DFT results

| compound | case | method | remark | result |
|---|---|---|---|---|
| amorphous multicomponent oxide with In, Ga and Zn cations in a mole ratio of 2:1:1 | O atom (bonded to 4 In; 3.22 Å from the defect) at an O vacancy with one H 2.6 Å away (charge -1; as H on metal; the missing O was bonded to 1 In, 1 Ga and 2 Zn; the metals nearest to the vacant site are Ga at 1.6 Å, In at 1.7 Å, Zn at 2.2 Å, Zn at 2.3 Å and Zn at 3.6 Å) | DFT-r2SCAN | such values missed their lab check; a learned potential made the glass; metals trap two of the electrons, and in HSE06 such forms are almost never as stable as charge +1 | oxygen-17 quadrupolar coupling C_Q 1.97 MHz; η (EFG) 0.89 |
| amorphous multicomponent oxide with In, Ga and Zn cations in a mole ratio of 5:1:6 | O atom (bonded to 1 Ga and 2 Zn; 3.44 Å from the defect) at interstitial H (charge -1; as a hydroxyl; nearest metals Zn at 2.4 Å, Zn at 2.4 Å, In at 2.6 Å, In at 2.7 Å and Ga at 3.1 Å) | HSE06 on r2SCAN geometries | such values missed their lab check; a learned potential made the glass; it may ionize in a larger cell; metals trap two of the electrons, and in HSE06 such forms are almost never as stable as charge +1 | oxygen-17 quadrupolar coupling C_Q 3.46 MHz |
| amorphous multicomponent oxide with In, Ga and Zn cations in a mole ratio of 2:3:1 | O atom (bonded to 2 Ga; 3.66 Å from the defect) at interstitial H (charge -1; as H on metal; nearest metals Zn at 1.6 Å, Ga at 1.7 Å, Ga at 3.2 Å, Ga at 3.5 Å and Zn at 3.6 Å) | DFT-r2SCAN | such values missed their lab check; a learned potential made the glass; usually not the lowest form at this charge | oxygen-17 quadrupolar coupling C_Q 4.93 MHz; η (EFG) 0.48 |
| a-In-Zn-O (cation ratio In:Zn = 2:1) | O atom (bonded to 3 In and 1 Zn; 2.35 Å from the defect) at an O vacancy (charge +2; the missing O was bonded to 3 In and 1 Zn; nearest metals Zn at 2.1 Å, In at 2.4 Å, In at 2.5 Å, In at 3.0 Å and Zn at 3.7 Å) | DFT-r2SCAN | such values missed their lab check; a learned potential made the glass; includes a lasting rearrangement of the glass; the sign means little, as η is near 1 | oxygen-17 quadrupolar coupling C_Q -2.33 MHz; η (EFG) 0.97 |